Task: estimate the PBE+U result for tetragonal SnO$_2$ [P4$_2$/nmc, no. 137].
Answer: lowest zone-centre optic mode frequency (negative when imaginary) 91.27 cm-1

Q: What does PBE give for C15 Laves phase TaV$_2$?
A: The E$_{form}$ is -0.1 eV per atom.

Task: estimate the MACE-MPA-0 (machine-learned potential) result for Co2Pt3Si10 [I4/mmm].
Answer: E$_{form}$ -0.4 eV per atom

Q: What does PBEsol give for an ultrathin sheet of Al$_4$TeSe$_2$S (remark: doubtful)?
A: The conduction band minimum below the vacuum level is 3.9 eV.

Q: What does PBEsol give for cubic LaB$_6$ [Pm-3m, no. 221] (in the YB$_6$ lattice)?
A: The DOS near E$_F$ (about ±0.2 eV) is 0.119 states/eV per atom, the G$_{VRH}$ is 144.8 GPa, the Hill-averaged Young's modulus is 352.8 GPa, the elastic modulus C$_{11}$ is 543.2 GPa, the elastic modulus C$_{12}$ is 41.24 GPa and the elastic modulus C$_{44}$ is 98.52 GPa.
As measured, unstrained LaB6 (Pm-3m) has a Young's modulus of 400 GPa, a C11 of 474 GPa (single crystal, 200 K, ultrasonic), a C12 of 18.2 GPa (single crystal, 300 K, sound velocity) and a C44 of 84 GPa (single crystal, 200 K, ultrasonic).

Task: estimate the RPBE result for SnWO5 [Pmn21].
Answer: computed minimum direct energy gap 1.445 eV

Task: estimate the mBJ result for rhombohedral ordered AlAs$_{0.5}$P$_{0.5}$ [R3m, no. 160].
Answer: computed minimum direct energy gap 2.844 eV

Q: What does PBEsol give for monoclinic Ti$_2$WNiSi$_4$ [Pm, no. 6] ((001) in-plane biaxial strain of +2.4%)?
A: The lattice constant a is 4.957 Å, the cell length b is 3.786 Å, the c is 6.017 Å, the density ρ is 6.728 g/cm3, the mean NN distance is 2.407 Å and the smallest first-neighbour distance of tungsten is 2.571 Å.